## baddeleyite-type hafnium oxide, Sn-for-Hf substitution next to an In-for-Hf substitution (SnHf–InHf), charge state 0, total spin 1/2, approximate point group C1
PBEsol on HSE06 geometries results
remark: a lower, rearranged state exists
spin population summed over all Hf atoms: -0.04 electrons
spin population summed over all In atoms: 0.00 electrons
spin population summed over all O atoms: 1.04 electrons
spin population summed over all Sn atoms: 0.00 electrons

## amorphous Al2O3 on amorphous InGa3Zn2O8, O atom (bonded to 1 Al at 1.77 Å, 1 Zn at 1.94 Å and 1 In at 2.14 Å; 2.5 Å from the defect's centre; 1.8 Å into the amorphous InGa3Zn2O8 from the interface) at N on O's site with added H (charge 0; 1.0 Å into the amorphous InGa3Zn2O8 from the interface) in a stack
r2SCAN ΔSCF on HSE06 geometries results
remark: atoms' shifts narrowly missed their lab check; one small model of the interface
O 1s chemical shift from the average binding energy in the bulk-like region of the amorphous InGa$_3$Zn$_2$O$_8$ in the absence of the defect: -0.63 eV

## diffusion of H in the plane of the coincidence interface of Cu(111) with Si-terminated 3C-SiC(111), 13:9 coincidence cell, rotation angle 13.9°, SiC strained by -1.4% and -1.4%
RPBE results
remark: the same calculation in r2SCAN missed its lab check; an idealized interface
E$_m$ of interstitial H along [$\bar{1}$01]: 0.34 eV
E$_m$ of interstitial H along [1$\bar{2}$1]: 0.34 eV

## non-crystalline In-Ga oxide of metal composition In:Ga = 2:1, O atom (bonded to 2 In and 1 Ga at 1.84 to 2.10 Å), defect-free, melt-quenched sample 4
HSE06 on r2SCAN geometries results
remark: such values missed their lab check; a learned potential made the glass
electric quadrupole coupling constant C_Q of the O-17 nucleus: 6.34 MHz

## bare GaN(10-10), ordered monolayer of the carboxylic acid C13H26O2 (R-COOH → RCOO* + H*, R = dodecyl, H* on a surface anion), 3.04 molecules per nm², 1 per cell
BEEF-vdW on rev-vdW-DF2 geometries results
remark: not checked against measurements
per-molecule reaction energy ΔE$_r$ (from the uncoated surface and gaseous reactant, ΔE$_r$ < 0 favorable): -3.94 eV

## HfZrO4 (space group Pc), F on O's site next to Sc on Hf's site, polar orthorhombic phase, Hf and Zr in alternate (001) planes, charge +1, spin 1/2, on the O site with 2 Hf and 1 Zr at a mean 2.11 Å, about C1 symmetry, nucleus: Zr with 7 O at 2.09 to 2.24 Å, 2.16 Å from the atom with the most spin
PBEsol on HSE06 geometries results
remark: a lower, rearranged state exists; the isotropic part is numerically unsure by about 3 MHz; the isotropic part lacks core polarization
a$_{iso}$(⁹¹Zr): 8.24 MHz

## beta-Si$_3$N$_4$ (0001) surface bearing 6.0 NH$_2$ and 6.0 NH per nm², etch step (*N)2(*NH)Si(NH2) + HF(g) + NH3(g) → (*N)(*NH)SiF(NH2) + *NH + NH3(g) (HF breaking the Si-N back bond (to *N), with NH3 as the proton's relay), 1.50 nm² slab cell
RPBE//r2SCAN+rVV10 results
remark: not checked against measurements; a better way to the gas may need less
desorption energy of the volatile product: 0.06 eV

## the reaction Al(CH3)3* → Al(CH3)2* + CH3* on Al/Ni-terminated NiAl(110) precovered with 1.2 dmap per nm², 1.64 nm² cell, dmap: 1-dimethylamino-2-propoxide
rev-vdW-DF2 results
remark: this method missed its lab check on clean surfaces' barriers; the layer rearranges into a lower form than its reference; counts from the reactant's rearranged layer; the top may be too high, as its layer is in a higher form than the reactant's; the search may have missed a lower arrangement of the layer
reaction barrier measured from the adsorbed reactant: 0.45 eV

## cubic Y2O3 (space group Ia-3), Ca on Y's site next to Ca on Y's site, charge -1, spin 1/2, on the Y site with 6 O at a mean 2.28 Å and the Y site with 6 O at a mean 2.28 Å, about C1 symmetry, nucleus: Ca with 6 O at 2.30 to 2.49 Å, part of the defect, 2.49 Å from the atom with the most spin
r2SCAN on HSE06 geometries results
remark: this charge is never the stable one; the isotropic part lacks core polarization
a$_{iso}$ for calcium-43: 1.57 MHz
anisotropic ⁴³Ca hyperfine constant b (A∥ = a + 2b): -0.18 MHz

## PZT 50/50 (space group R3m, No. 160), Ag-for-Pb substitution (AgPb), 3a site, CN = 9 (O), d$_{avg}$ = 2.77 Å
DD-RSH-CAM results
remark: a charge may not be stable; this method missed its lab check
maximum stable charge state, q$_{max}$: 1 e
lower end of the stable charge-state range: -2 e

## H_i in a-In-Ga-Zn-O (In:Ga:Zn = 2:2:1), site-averaged value
DD-PBE0 + transition-state theory with r2SCAN prefactors results
remark: a learned potential made the glass; not checked against measurements; leaves out hops that are too fast for the theory, which lowers the mean
log10(rate/s⁻¹) at T = 250 °C, Grotthuss-type proton hop from O to O with the lowest barrier, charge +1: 7.1
log10(rate/s⁻¹) at T = 400 °C, Grotthuss-type proton hop from O to O with the lowest barrier, charge +1: 8.4

## Ta(NtBu)(NEt2)3 adsorbed on Si(100)-(2×1), with one F on each dimer atom, coverage 0.42 per nm², reacted: TaC16H39N4F (with F from the surface, on Si)
r2SCAN+rVV10 results
remark: not checked against measurements; other products may be lower
adsorption energy with surface reaction, referenced to the gas-phase molecule (exothermic negative): -1.51 eV

## amorphous oxide with a metal composition of In:Ga:Zn = 1:3:2, Ga atom (bonded to 4 O; 3.22 Å from the defect) at an O vacancy holding two H (charge 0; as two H on metals; the missing O was bonded to 1 Ga and 3 Zn; nearest metals Zn at 1.7 Å, Zn at 2.0 Å, Ga at 2.3 Å, Zn at 2.9 Å and Ga at 3.2 Å)
HSE06 on r2SCAN geometries results
remark: such values missed their lab check; a learned potential made the glass
⁷¹Ga quadrupolar coupling constant C_Q: -20.1 MHz

## non-crystalline Ga-Zn oxide of metal composition Ga:Zn = 1:5, H atom (neighbours Zn at 1.62 Å (which has 3 O), Zn at 1.73 Å (3 O); nearest O at 2.55 and 2.76 Å) at an O vacancy holding one H (charge 0; as H on metal; the missing O was bonded to 4 Zn; nearest metals Zn at 1.8 Å, Zn at 1.9 Å, Zn at 2.1 Å, Zn at 2.4 Å and Zn at 3.6 Å)
HSE06 on r2SCAN geometries results
remark: a learned potential made the glass; this form is never the stable one in HSE06
local s spin magnetization inside the PAW sphere: 0.001 electrons

## monolayer of WS2, recoil ejection of S from the surface, kick 50° from the outward normal at a random open azimuth to the S atom, which has 3 S-W bonds to the surface and is outermost, 1.39 nm² cell at 0 K
r2SCAN molecular dynamics results
remark: not checked against measurements
estimated residual outward kinetic energy of S after escape, for a recoil energy of 11.04 eV: 1.11 eV
estimated residual outward kinetic energy of S after escape, for a recoil energy of 14.13 eV: 2.88 eV

## aqueous oxidation of the Si-B bond of SiH2(OH)-BH3⁻ (a cluster model of boron-doped silicon) by ClO⁻, concerted oxidation with 3 additional explicit waters, etchant concentration 1 mol L⁻¹
DLPNO-CCSD(T)/CBS//B3LYP-D4 plus ωB97M-V/SMD solvation results
remark: this method missed its lab check; continuum solvation is poor at so high a charge
ΔG of the reactant complex vs. separated reactants (25 °C): 32.4 kJ mol⁻¹
Gibbs energy of the transition state relative to the separated reactants (Si-O forms, B-O forms, Si-B breaks and O-Cl breaks, 25 °C): 80.9 kJ/mol
G(product complex) − G(separated reactants) at 25 °C: -446.6 kJ mol⁻¹